Calculated properties

formula; space group; system; method; mean radial displacement of the defect's first coordination shell (positive outward) [angstrom]; maximum host-atom displacement Δr_max [angstrom]
Ga3InS4; P3m1; neutral gallium-site vacancy (site 1 of 3), simulation box of 32 atoms; PBE+D3(BJ); -0.579; 1.204